- Ta2NbW3Mo6 [Immm, orthorhombic]: r²SCAN unscreened plasma energy of free electrons 7.19 eV, least unscreened plasma energy over polarisations 7.11 eV, lowest plasmon 15.14 eV, plasmonic quality −ε1/ε2 at 633 nm 0.13, sunlight absorbed by an opaque piece 35 %, daylight through a 10 nm film 20 %
- SrNpAs2 [R-3m, rhombohedral]: r²SCAN+rVV10 net magnetic moment 0.0 μB/atom
- Zr2SiP3 [P-4m2, tetragonal]: r²SCAN resistivity times mean free path along worst axis 77.5 ×10⁻¹⁶ Ω m²
- Zn2MnSbO6 [P1]: r²SCAN+U elastic constant (C45) -7.3 GPa, elastic constant (C46) 1.5 GPa, elastic constant (C56) 1.5 GPa
- Zr3InN [Pmmm, orthorhombic]: r²SCAN quadrupole coupling size (N) 1.26 MHz, highest NQR line (N) 1.04 MHz
- AgBi2F8 [C2/m]: r²SCAN elastic constant (C11) 73.6 GPa, elastic constant (C12) 56.7 GPa, elastic constant (C13) 44.1 GPa, elastic constant (C22) 188 GPa, elastic constant (C23) 82.6 GPa, elastic constant (C33) 81.4 GPa
- Cr4Al13Ge4 [F-43m, cubic]: r²SCAN states at the Fermi level per eV per atom of its element (Cr 3d) 0.44, states at the Fermi level per eV per atom of its element (Al 3p) 0.090, states at the Fermi level per eV per atom of its element (Ge 4s) 0.018, states at the Fermi level per eV per atom of its element (Ge 4p) 0.073
- K2Zn6O7 [P42/mnm, tetragonal]: r²SCAN theoretical least direct gap 1.40 eV